compound & case & functional & remark & result \\
\hline
OSG (SiCOH) with one methyl group per Si atom (modeled as Si$_{22}$C$_{22}$O$_{33}$H$_{66}$) & one CO2 molecule, at one cell's bottleneck, centred 1.25 Å from the nearest atom of the undisturbed glass, closest contact O to H 2.51 Å & r2SCAN on r2SCAN+rVV10 geometries & not checked against measurements; the glass is a bond-switching model; the gas only turns or shifts at the saddle; one of the path's saddles is unconfirmed, so the barrier may be too low & barrier to permeation (highest point of the easiest path through the glass, relative to the free gas) 0.31 eV; barrier to diffusion (highest point of the easiest path through the glass, relative to the lowest site) 0.42 eV \\
reaction Ru(cymene)(chd)* → Ru(cyclo[C(CH(CH3)2)CHCHC(CH2)CHCH])(chd)* + H* on Ru(0001) precovered with 5.7 NH per nm² & 1.59 nm² cell, chd: 1,3-cyclohexadiene, cymene: p-cymene & rev-vdW-DF2 & - & C-H distance in the transition state (breaking bond) 1.40 Å; magnitude of the transition state's imaginary frequency (rigid slab) 779 cm-1; net Bader charge on the adsorbate in the transition state -0.25 e; zero-point correction to the forward barrier -0.18 eV \\
freestanding Hf$_{0.5}$Zr$_{0.5}$O$_{2}$ membrane with (111) faces and 5 cation layers, derived from the polar oIII polymorph (Pca2_1) & polar axis c, Hf and Zr in alternate planes, at +3% biaxial strain, bare & one-shot HSE06 on r2SCAN+rVV10 orbitals and geometries & not checked against measurements; the k-mesh can miss a band edge & ionisation energy (polarization's positive face) 7.15 eV; ionisation energy (polarization's negative face) 7.68 eV; electron affinity (polarization's positive face) 2.20 eV; electron affinity (polarization's negative face) 2.72 eV; calculated band gap (counting any surface states) 5.0 eV \\
[YF$_{3}$(OH)(H$_{2}$O)$_{4}$]⁻ dissolved in water & dodecahedral, singlet & ωB97M-V/SMD//B3LYP-D4 with 12 explicit outer waters & - & total intrinsic atomic orbital charge on the outer waters -0.40 e \\